First-principles data

Compound & Space group & Case & Theory & Result \\
\hline
Ta$_{5}$Sb$_{4}$ & I4/m, No. 87 & neutral Ta-on-Sb antisite, 27-atom cell & HSEsol & N(E) within ~0.4 eV of E$_{F}$ 0.397 states/eV per atom \\
MoTaS$_{2}$Se$_{2}$ & P3m1, No. 156 & Sb-for-Se substitution (site 1 of 4), 1 in 12 & DFT (LDA) & N(E) within ~0.4 eV of E$_{F}$ 0.531 states/eV per atom \\
Au$_{9}$Mg$_{2}$ & C2/m, No. 12 & - & MS1 & N(E) within ~0.4 eV of E$_{F}$ 0.259 states/eV per atom \\
AlB2-type magnesium diboride & P6/mmm, No. 191 & Zr-for-Mg substitution, 12.5% Zr & r2SCAN+D3(BJ) & N(E) within ~0.4 eV of E$_{F}$ 0.190 states/eV per atom \\
CsGaP & Immm & neutral H interstitial, 30-atom cell & DFT (PBEsol) & N(E) within ~0.4 eV of E$_{F}$ 0.190 states/eV per atom \\
Sc3URe8 & P3m1 & neutral Re vacancy (site 3 of 4), 36-atom cell & DFT (r2SCAN) & N(E) within ~0.4 eV of E$_{F}$ 0.847 states/eV per atom; spin polarization near the Fermi level 7.91 %; total spin moment m$_{s}$ of the cell 6.139 μB; largest atomic spin magnetic moment 1.878 μB \\
Mo$_{2}$NbSSe$_{5}$ & - & neutral Se monovacancy (site 1 of 5) in a sheet, 27-atom cell & hybrid DFT (HSE06) & N(E) within ~0.4 eV of E$_{F}$ 0.238 states/eV per atom \\
Au5Ag2Cu & C2/m & neutral Cu interstitial, 32-atom cell & HISS & N(E) within ~0.4 eV of E$_{F}$ 0.233 states/eV per atom \\
Sr2Cu6As5 & I4/mmm & - & DFT (r2SCAN) & N(E) within ~0.4 eV of E$_{F}$ 0.280 states/eV per atom \\
Al$_{2}$CuTi & Cm, No. 8 & Ta-for-Ti substitution, 1 in 9 & DFT (r2SCAN) & N(E) within ~0.4 eV of E$_{F}$ 0.589 states/eV per atom \\
Bi$_{2}$RuSc$_{6}$ & P$\bar{6}$2m, No. 189 & neutral Sc monovacancy (12-fold site), 27-atom cell & r2SCAN+SOC & N(E) within ~0.4 eV of E$_{F}$ 0.864 states/eV per atom \\
AuSb & Pnma, No. 62 & - & DFT (LDA) & N(E) within ~0.4 eV of E$_{F}$ 0.366 states/eV per atom \\
Al$_{9}$Ag$_{2}$Ti & P4/mmm, No. 123 & Zn-for-Ag substitution, 1 in 8 & r2SCAN+rVV10 & N(E) within ~0.4 eV of E$_{F}$ 0.385 states/eV per atom \\
SnNiHf$_{4}$ & P4/mcc, No. 124 & - & hybrid DFT (HSE06) & N(E) within ~0.4 eV of E$_{F}$ 0.722 states/eV per atom \\
Zn$_{5}$CuHf$_{6}$ & C2/m, No. 12 & neutral Hf monovacancy (next to 1 Cu and 7 Zn), 24-atom cell & hybrid DFT (HSE06) & N(E) within ~0.4 eV of E$_{F}$ 0.605 states/eV per atom \\
SnNb$_{6}$S$_{8}$ & P$\bar{3}$, No. 147 & - & hybrid DFT (HSE06) & N(E) within ~0.4 eV of E$_{F}$ 0.188 states/eV per atom \\
Ca2Pt4AuSn3 & P-4m2 & - & optB88-vdW & N(E) within ~0.4 eV of E$_{F}$ 0.439 states/eV per atom \\
ZrTiVN4 & Cmc21 & - & hybrid DFT (HSE06) & N(E) within ~0.4 eV of E$_{F}$ 0.100 states/eV per atom \\
InScLaMg & F$\bar{4}$3m, No. 216 & neutral Sc-on-La antisite, 32-atom cell & DFT (r2SCAN) & N(E) within ~0.4 eV of E$_{F}$ 0.746 states/eV per atom \\
damiaoite (In$_{2}$Pt) & - & Ga-for-In substitution, 3.85% Ga & N12 & N(E) within ~0.4 eV of E$_{F}$ 0.382 states/eV per atom \\
Sn$_{4}$Rh$_{3}$ & P$\bar{1}$, No. 2 & - & hybrid DFT (HSE06) & N(E) within ~0.4 eV of E$_{F}$ 0.387 states/eV per atom \\
Ti4BiN2S & P-6m2 & - & r2SCAN-L & N(E) within ~0.4 eV of E$_{F}$ 0.532 states/eV per atom \\
AlRu$_{4}$Nb$_{3}$ & P4/mmm, No. 123 & neutral Nb monovacancy (14-fold site), 32-atom cell & HISS & N(E) within ~0.4 eV of E$_{F}$ 0.352 states/eV per atom \\
InPd$_{3}$As & P1, No. 1 & neutral In monovacancy (site 1 of 2), 30-atom cell & DFT (r2SCAN) & N(E) within ~0.4 eV of E$_{F}$ 0.409 states/eV per atom \\